First-principles data

Ge2SiN4 (P21/m, no. 11) | SevenNet-l3i5 (machine-learned potential) | formation energy -0.4 eV/atom
Bi2OS2, 2D slab | PBEsol+D3(BJ) (remark: doubtful: it includes the strain energy of another functional's geometry) | formation energy -0.5 eV/atom